First-principles data

GaAs, tin–nitrogen defect pair (Sn_Ga–N_As), charge 0, spin 1/2, about C3v symmetry, nucleus: As with 4 Ga at 2.46 Å, 8.27 Å from the atom with the most spin, mean of 3 alike by DD-PBE0 on HSE06 geometries (remark: a mean over unlike nuclei or directions; the isotropic part lacks core polarization) → Fermi contact hyperfine constant of ⁷⁵As 56.4 MHz, ⁷⁵As anisotropic hyperfine constant b (A∥ = a + 2b) 4.84 MHz